At the PBE level, MgPt6Li (P4/mmm) (keeping the LiPt6Zn lattice) shows a density of states within about 0.2 eV of the Fermi energy of 0.696 states/eV per atom. At the PBEsol level, In5Cu3 (Pm) shows a density of states within about 0.2 eV of the Fermi energy of 0.351 states/eV per atom. At the PBE level, Mn2SeTe (P-6m2) (+1.2% isotropic strain within the (0001) plane) (remark: doubtful) shows a density of states within about 0.2 eV of the Fermi energy of 0.072 states/eV per atom. At the PBE level, Ni2OS (P3m1) shows a density of states within about 0.2 eV of the Fermi energy of 1.029 states/eV per atom and a Fermi velocity averaged over the Fermi surface of 2.853 10⁵ m/s.